Computed values

rev-vdW-DF2 gives solid Bi2(Et)4 (P21/c phase, molecular solid, 2 formula units in each primitive cell) a ρ_calc of 2.951 g/cm^3, a unit-cell length along the unique axis of 7.164 Å and a lowest optical phonon frequency ω_opt(Γ) of 20 cm⁻¹. rev-vdW-DF2 gives NbF5 adsorbed on Si-terminated NbSi2(10-12) precovered with 6.5 CH3 per nm² (1.53 nm² cell) (remark: the surface itself rearranges; an adsorbed state may be short-lived; may include a further rebuilding of the surface) a d_max(Nb-F) within the adsorbate of 1.90 Å. HSE06 ΔSCF gives an O atom (bonded to 1 H at 0.96 Å, 1 In at 2.14 Å and 1 Zn at 2.26 Å; bonded to the added H; 4.7 Å into the amorphous InGaZnO4 from the interface) at C on O's site with added H (charge +5; 2.7 Å into the amorphous InGaZnO4 from the interface) in a stack of amorphous InGaZnO4 capped with amorphous Al2O3 (remark: atoms' shifts narrowly missed their lab check; one small model of the interface; includes a wider rearrangement of the stack; atoms move off their sites) a ΔEB(O 1s) relative to the same atom in the defect-free system of 2.31 eV. HSE06 ΔSCF on r2SCAN+rVV10 geometries gives a surface Hf atom (bonded to 6 O, and to O of the adsorbate; 1.2 Å below the adsorbate-free surface's top heavy atom) beside adsorbed atomic O on bare (001) surface of monoclinic HfO2 (0.95 nm⁻² coverage) (remark: its lab check passed, but had no case like this; the surface is metastable, as it has a lower form; its calibration, in a metal, may not carry over; less sure for a transition metal in a compound) a Hf 4f7/2 BE (vs. E_vac of the adsorbate-free surface, one-point calibration to experiment) of 22.08 eV. RPBE on rescaled r2SCAN geometries predicts that an unsupported (111) film with a thickness of 1.1 nm, made of OsSi (space group Pm-3m) (13-atomic-layer slab, Si termination on both surfaces, 300 K, current ∥ [1-21]) (remark: not checked against measurements) has a ballistic conductance per width G/W at -0.2 eV relative to the Fermi level of 9.21 G₀/nm, a ballistic conductance per width G/W at -0.1 eV relative to the Fermi level of 9.66 G₀/nm, a ballistic conductance per width G/W at +0.1 eV relative to the Fermi level of 7.02 G₀/nm and a ballistic conductance per width G/W at +0.2 eV relative to the Fermi level of 5.99 G₀/nm. harmonic transition-state theory on rev-vdW-DF2 predicts that H transfer to the surface (SiH2I2* → SiHI2* + H*) on the Si-terminated (112) slab of tetragonal WSi2 with a preadsorbed Cl layer of 8.0 atoms nm⁻² (cell cross-section 1.24 nm^2) (remark: this method missed its lab check on clean surfaces' barriers; the surface itself rearranges; the layer rearranges into a lower form than its reference; the layer has a lower arrangement that the search missed; counts from the reactant's rearranged layer; the top may be too high, as its layer is in a higher form than the reactant's; may include a further rebuilding of the surface; no saddle was found on the path) has a log₁₀ of the forward rate constant kf (s⁻¹) at 200 °C of -0.1, a log₁₀ of the forward rate constant kf (s⁻¹) at 300 °C of 2.4 and a log₁₀ of the forward rate constant kf (s⁻¹) at 400 °C of 4.1. r2SCAN+rVV10//rev-vdW-DF2 predicts that the reaction Co(iPr-dad)2* → Co(iPr-dad)* + iPr-dad* on Si-terminated CoSi2(111) precovered with 2.0 N(CH3)2 per nm² (1.49 nm² cell, iPr-dad: 1,4-diisopropyl-1,4-diazabutadiene) (remark: the same calculation in rev-vdW-DF2 missed its lab check on clean surfaces' barriers; the barrier may be too high, as the path starts above the reactants' lowest state; DFT didn't follow the whole path) has an activation barrier relative to the adsorbed reactant of 1.74 eV and an ETS relative to the gas-phase reactant of 0.51 eV. PBE0-D3(BJ)//ωB97X-D3(BJ) predicts that the gas-phase ligand-exchange reaction SiHBr3 + BH3 → SiH2Br2 + BH2Br (remark: not checked against measurements) has a ΔH_rxn at 298 K of -5.8 kJ/mol. ωB97M-V//ωB97X-D3(BJ) predicts that the gas-phase dissociation SiCl3(iPr-amd) → SiCl2(iPr-amd) + Cl (iPr-amd: N,N'-diisopropylacetamidinato) (remark: not checked against measurements) has a BDE(0 K) of 4.60 eV. HISS gives a Pd-on-In substitution (Pd_In) in c-In2O3 (at the In site with 6 O neighbors (average distance 2.18 Å), spin moment 0 μB in the +1 charge state and 1 μB in the 0 charge state) (remark: the host also self-traps holes; such values missed their lab check) a PL band width W(0 K) for hole capture by the 0 state of 0.56 eV. rev-vdW-DF2//r2SCAN+rVV10 predicts that the reaction H2O(g) → O(surface) + H2(g) on initially bare Ag(111), after adsorbing 3.5 O per nm² (0.86 nm² cell) (remark: r2SCAN+rVV10 missed its lab check) has an average reaction energy from zero to this coverage of 1.94 eV. HSE06 hybrid DFT predicts that a C–C defect pair (C_O–C_Si) in alpha-quartz SiO2 (space group P3_221) (charge-state-specific ground-state geometry) (remark: the supercell may bias an open shell's anisotropy; depends on the cell's size; not checked against measurements) has a Fermi level above EV at which the stable charge state changes between +1 and 0, for a hydrostatic volume change of -1.5% of 3.354 eV, a Fermi level above EV at which the stable charge state changes between +1 and 0, for a hydrostatic volume change of +1.5% of 3.258 eV, a (+1/0) charge transition level above the VBM at -2% biaxial strain in the (001) plane of 3.441 eV, a (+1/0) charge transition level above the VBM at +2% biaxial strain in the (001) plane of 3.190 eV, a (+1/0) charge transition level above the VBM at -1% strain under uniaxial stress along [100], most favorable defect orientation of 3.353 eV and a (+1/0) charge transition level above the VBM at +1% strain under uniaxial stress along [100], most favorable defect orientation of 3.255 eV. HSE06 hybrid DFT predicts that H_i near the nitrided SiO2/4H-SiC(11-20) interface (host a-SiO2, depth from interface 1: 2.1 Å, bonded neighbors: 1 N at q = +1, 1 Si at q = -1) (remark: one site in one model; its rebonding leaves an atom further out short of a bond; its depth differs with its charge; this method missed its lab check) has an effective Hubbard correlation energy U of the defect at charge 0 of -1.99 eV. r2SCAN meta-GGA gives the S-doped (10-13)[1-210] symmetric tilt GB in hcp Ru (Γ = 1/0.67 atoms/nm²) (remark: only its sign was checked against measurements; the host has moments that may be an artifact) a ΔW_sep per solute atom (Rice-Wang), as-cleaved solute site, negative for embrittlement of -2.50 eV and a change in work of separation per area, solute retained at the site exposed by cleavage of -0.60 J/m^2. DD-PBE0 on HSE06 geometries gives a Si–Ti defect pair (Si_C–Ti_Si) in 4H-SiC (space group P6_3mc) (4H polytype, charge -1, spin 1/2, on the quasi-cubic site of C and the quasi-cubic site of Si, about Cs symmetry, nucleus: Si with 4 C at 1.84 to 1.89 Å, 3.16 Å from the atom with the most spin, mean of 2 alike) (remark: the isotropic part lacks core polarization) a ²⁹Si isotropic hf coupling (Axx + Ayy + Azz)/3 of -13.5 MHz and a ²⁹Si dipolar hyperfine coupling T (A∥ = a_iso + 2T) of -0.75 MHz. r2SCAN meta-GGA predicts that an O atom (bonded to 3 In and 1 Ga; 3.04 Å from the defect) at interstitial H (charge -1; as a hydroxyl; nearest metals Ga at 2.4 Å, In at 2.6 Å, In at 2.7 Å, In at 2.8 Å and In at 2.9 Å) in amorphous In-Ga-O with In:Ga = 3:1 (remark: such values missed their lab check; a learned potential made the glass; metals trap two of the electrons, and in HSE06 such forms are almost never as stable as charge +1; includes a lasting rearrangement of the glass) has a ¹⁷O NMR quadrupolar coupling parameter C_Q of -2.74 MHz and a quadrupole asymmetry parameter η of 0.32. PBEsol on rescaled r2SCAN geometries gives Pt2Al3 (space group P-3m1) (remark: not checked against measurements) a bulk Sharvin conductance per unit area in the [2-1-10] direction at room temperature of 0.485 ×10¹⁵ S/m². DD-RSH-CAM gives Mn at an interstitial site (Mn_i) in zinc-blende ZnS (remark: a lower state may be missing; this method missed its lab check on levels) a PL band width W(300 K) for hole capture by the +1 state of 0.59 eV. r2SCAN on HSE06 geometries gives B on C's site next to Sn on C's site in C (space group Fd-3m) (charge 0, spin 1/2, about C3v symmetry, nucleus: C with 1 B at 1.54 Å, 3 C at 1.54 to 1.55 Å and 1 Sn at 2.56 Å, 1.54 Å from the atom with the most spin, mean of 3 alike) (remark: in a test radical the isotropic part was over 25% off the all-electron value) a ¹³C isotropic hyperfine parameter a_iso of -5.78 MHz and a dipolar ¹³C hyperfine coupling constant T (A∥ = a_iso + 2T) of 4.24 MHz. rev-vdW-DF2 predicts that the CpHf(NMe2)3 + clean Mo(110) adsorption system (molecular adsorption, coverage 0.89 nm⁻²) (remark: the same calculation in r2SCAN+rVV10 missed its lab check; partly dissociated, with a bond stretched by over 18%) has an adsorption energy E_ads (negative = exothermic) of -3.62 eV. ωB97M-V/SMD//B3LYP-D4 gives the third transition state in the aqueous cleavage of the Si-O bond of Si(OH)2F-OH by water (helped by H3PO4) (3 further explicit waters, etchant at 1 mol/L, associative path; at this point: H transfer) a Wiberg bond order between the central Si and the leaving O of 0.49, an intrinsic atomic orbital (IAO) charge on the Si center of 1.92 e and an IAO atomic charge on the departing O atom of -0.80 e. spin-polarized r2SCAN+rVV10 on geometries relaxed without spin gives a TiN(001)/P4mm-PbZr0.5Ti0.5O3(001)/TiN(001) capacitor under short-circuit boundary conditions (16 cation planes thick, ending in (Zr,Ti)O2 below and PbO above, ordered alloy, rock-salt TiN strained to fit the film, abrupt single-domain model, at the bottom electrode) (remark: the same calculation in r2SCAN+rVV10 missed its lab check; the electrode is strained by up to 5.5%; sensitive to spin; carriers spilled into the film in r2SCAN+rVV10, so barriers and fields reflect a pinned band edge, not the interface; electrons in the film probably pin an interface's barrier; includes any change in the interface's bonding) an electron barrier with polarization pointing away from the electrode minus that with it pointing toward the electrode of 0.53 eV. HSE06+rVV10 on r2SCAN+rVV10 geometries gives individual Nb atom on a free-standing 1H-WS2 monolayer in which O occupies one S site of the upper S plane (remark: not checked against measurements; a trap on the path costs more to leave; from below, a trap on the path costs more to leave; assumes that the spin changes freely) a permeation barrier through the sheet from the upper side, relative to the adsorption site where the atom lands of 2.97 eV and a permeation barrier through the sheet from the lower side, relative to the adsorption site where the atom lands of 2.41 eV. r2SCAN+rVV10 predicts that an antiparallel bilayer of Bi2Se3 sliding from AbCaB CbAcB to AbCaB AcBaC stacking (site order: bottom to top, uppercase = anion) has a lattice constant (fixed at the monolayer value) of 4.127 Å.